First-principles data

rhombohedral In4Ga3Sb3As4 (space group R3m, rhombohedral) by PET-OMAD-S (machine-learned potential) -> volume 28 Å³/atom
zinc-blende aluminium phosphide (space group F-43m, cubic), biaxial ε_∥ = +1%, (110) plane by PBEsol on HSE06 bands with spin–orbit coupling -> electron mobility at 300 K (mean over directions) 525.8 cm²/(V s), electron mobility at 300 K (in the strained plane, on average) 554.6 cm²/(V s), electron mobility at 300 K (normal to the strained plane) 468.3 cm²/(V s), hole mobility at 300 K (mean over directions) 188.2 cm²/(V s), hole mobility at 300 K (in the strained plane, on average) 87.15 cm²/(V s), hole mobility at 300 K (normal to the strained plane) 390.4 cm²/(V s) [expt.: unstrained AlP (zincblende, F-43m): electron mobility = 80 cm²/(V s) (300 K, high purity)]
hexagonal titanium arsenide (TiAs) (space group P6_3/mmc, hexagonal), 2.5 GPa by r²SCAN-L -> volume 17 Å³/atom
Sn3GeO8 (space group P-4m2), +2% biaxial strain in the (110) plane, other dimensions held by HSE -> calculated band gap 2.5 eV
rhombohedral RuPt2Al4 (space group R-3m, rhombohedral) by PET-OMAD-S (machine-learned potential) -> shear modulus (Hill average) 87.79 GPa, Young's modulus (Hill average) 223.1 GPa, elastic constant C11 287.4 GPa, elastic constant C12 106.2 GPa, elastic constant C13 97.31 GPa, elastic constant C33 281.7 GPa
ZrHfNbN3 (space group P3m1), -2.25% biaxial strain in the (0001) plane, other dimensions held by GGA-PBEsol (remark: without LO-TO splitting) -> highest zone-center phonon 586 cm-1
tetragonal Li2GaBS4 (space group I-4, tetragonal), using the Li2ScBS4 cell parameters by GGA-PBEsol -> lowest optical phonon at the zone centre (negative if imaginary) 127.6 cm⁻¹, mean electronic relative permittivity 5.262, long-wavelength refractive index (mean over directions) 2.294, birefringence (extraordinary less ordinary index) 0.131
MgPd3Ag2 (space group P-3m1) by r²SCAN (remark: without LO-TO splitting) -> highest zone-center phonon 244 cm-1
tetragonal V4Fe3Co3Al2 (space group I4/mmm, tetragonal) by AM05 (remark: doubtful: it includes the strain energy of another functional's geometry) -> energy of mixing from V2Fe3Al and V2Co3Al in the P4/mmm structure 2.582 meV/atom
trigonal BaCoAsO6 (space group P312, trigonal), using the BaRhAsO6 cell parameters by r²SCAN -> largest spin moment on one atom 1.442 μB
NbSn (space group P213) by r²SCAN -> density of states within about 0.2 eV of the Fermi level 0.430 states/eV per atom
trigonal MgLaPt2P2 (space group P-3m1, trigonal) by PET-OMat-S (machine-learned potential) -> formation energy -1.1 eV/atom
monoclinic Cu2HgSiSTe2Se (space group Cm, monoclinic), +1.2% [001]/[010] shear strain by r²SCAN -> calculated smallest direct gap 0.385 eV
monoclinic HfTiFe10 (space group C2/m, monoclinic) by r²SCAN (remark: doubtful) -> magnetic moment 1.8 μB/atom
hexagonal Au3Ni (space group P6_3/mmc, hexagonal) by vdW-DF3-opt1 -> density of states within about 0.2 eV of the Fermi level 0.591 states/eV per atom
orthorhombic TaMo2 (space group Cmme, orthorhombic) by LDA -> density of states within about 0.2 eV of the Fermi level 0.558 states/eV per atom
tetragonal RbLi2VO4 (space group I-42m, tetragonal) by LDA+U -> electron effective mass 3.81 m_e
rhombohedral LaInSe2 (space group R-3m, rhombohedral) by M06-SX -> calculated band gap 1.4 eV
cubic Pd2P (space group Fm-3m, cubic) by TPSS -> density of states within about 0.2 eV of the Fermi level 0.694 states/eV per atom, mean Fermi velocity 5.601 10⁵ m/s
tetragonal InGa2AlAs4 (space group I-4, tetragonal) by r²SCAN -> density 5.005 g/cm³, mean distance to the nearest neighbour 2.478 Å, lattice constant a 5.783 Å, lattice constant c 11.53 Å, mean distance from the As site to its 4 nearest neighbours 2.503 Å
monoclinic Nb5Rh (space group P2/m, monoclinic) by HSE -> volume 17 Å³/atom
hexagonal Ca2AuCuP2 (space group P-6m2, hexagonal) by PBEsol+D3 -> formation energy -0.9 eV/atom
trigonal Sc2AlF9 (space group P-3m1, trigonal) by r²SCAN+D3(BJ)-ATM -> static dielectric constant 6
rhombohedral Ir3Ni (space group R-3m, rhombohedral) by HSE03 -> magnetic moment 0.3 μB/atom
MoW3O12 (space group P4) by r²SCAN -> volume 14 Å³/atom
rhombohedral Ti4Pt3NiGe4 (space group R3m, rhombohedral) by PET-OMat-S (machine-learned potential) -> volume 17 Å³/atom
tetragonal KTlTe2 (space group I4/mcm, tetragonal) by r²SCAN -> calculated band gap 0.3 eV
BaAg2SiS2Te2 (space group C2), +0.8% biaxial strain in the (001) plane by HSE -> calculated band gap 1.7 eV
BiScO2S (space group P4mm) by r²SCAN -> volume 18 Å³/atom
monoclinic Zn7S2Se2Te3 (space group C2/m, monoclinic), using the Sn7S2Se2Te3 cell parameters by HSE -> calculated smallest direct gap 0.542 eV
orthorhombic Li3SbSe2S2 (space group Fmm2, orthorhombic) by LDA -> volume 22 Å³/atom
B19 TiAu martensite by GGA-PBEsol (remark: without LO-TO splitting) -> highest zone-center phonon 228 cm-1